Computed values

We ran r2SCAN+rVV10 on a free-standing (-111) film of 6 cation layers cut from monoclinic (P21/c) Hf0.5Zr0.5O2 (Hf and Zr in alternate planes, 2×1 cell, bare, doped with 2 Y for Hf and 1 O vacancy per 88 Å² cell, dopants in the outermost cation layer) (remark: not checked against measurements) and found that its ⟨ECoN⟩ of Y is 5.4, its mean Y–ligand bond length is 2.255 Å, its mean Bader charge q$_{B}$ of yttrium is 2.24 e, its shortest interatomic distance d(Y–Y) is 3.91 Å, its minimum distance between Y and the oxygen vacancy is 2.17 Å and its mean bond-vector change far from the dopant atoms is 0.01 Å.